First-principles data

compound, space group, case, functional, result
tetragonal Ni3 P2, "P-4m2, No. 115", in the Rh₃P₂ lattice, MS0, DOS near EF (about ±0.2 eV) 0.702 states/eV per atom
Hf3Zr3CoBi2, P-62m, +0.5% biaxial strain in the (0001) plane, DFT-PBEsol, DOS near EF (about ±0.2 eV) 0.724 states/eV per atom; energy relative to the unstrained structure 0.567 meV atom⁻¹; mean in-plane stress σ∥ (positive = tensile) 1.097 GPa
hexagonal N2 Ti1 Zr1, "P-6m2, No. 187", -, DFT (LDA), DOS near EF (about ±0.2 eV) 0.287 states/eV per atom; mean Fermi velocity ⟨vF⟩ 4.184 10⁵ m/s
1T-NbTe2, P-3m1, -, DFT (LDA), DOS near EF (about ±0.2 eV) 0.673 states/eV per atom; mean Fermi velocity ⟨vF⟩ 4.326 10⁵ m/s